Formula & Space group & Theory & Result \\
\hline
Sn9W4Se4S19 & P3 & HSE06+D3 & ΔHf -0.55 eV atom⁻¹ \\
orthorhombic Bi1 Mg3 Sb5 & No. 24 & derived from AMSET without the carriers' screening of phonons (r2SCAN's bands fitted to HSE06's, with spin-orbit coupling), and from the phonons' Boltzmann equation (r2SCAN+rVV10) & dimensionless figure of merit at 900 K, optimised over electron concentration, with the phonon thermal conductivity scaled from 300 K 3.00 \\